Calculated properties

rhombohedral K3ZnPH2 in #160
functional: r2SCAN
heat of formation: -0.41 eV atom⁻¹